Calculated properties

Formula & Space group & Functional & Remark & Theoretical E$_{gap}$ [eV] \\
\hline
Tl3WO3F3 & R3 & HSE06 & doubtful: it relaxed to a cell whose proportions differ from the given one's by over 8% & 4.6 \\
ordered K$_{2.5}$Li$_{0.5}$Sb & R$\bar{3}$m & HSE06 & - & 1.1 \\